Computed values

amorphous SiO2 with 4.1 OH per nm², C atom (in C8H20HfO4; bonded to 3 H and C; C-C 1.51 Å) of reacted Hf(OEt)4 (split into C6H15HfO3 (on O) and C2H5O (on Si)), coverage 0.34 per nm² | r2SCAN+rVV10 (remark: one small patch, and a learned potential made the glass; the surface is metastable, as it has a lower form; other products may be lower) | bonded C–H distance 1.09 angstrom | height z (z = 0 at the top heavy atom of the adsorbate-free surface) 1.2 angstrom
hydroxylated monoclinic HfO2(-111), with 2.3 terminal OH and 2.3 bridging OH per nm², C atom (bonded to 3 H and C) of intact adsorbed Si(nPr)Cl3, coverage 0.76 per nm² | r2SCAN+rVV10 (remark: at best metastable, as a reacted form is lower) | bonded C–H distance 1.09 angstrom | r(C-C) 1.52 angstrom | height z (z = 0 at the top heavy atom of the adsorbate-free surface) 4.4 angstrom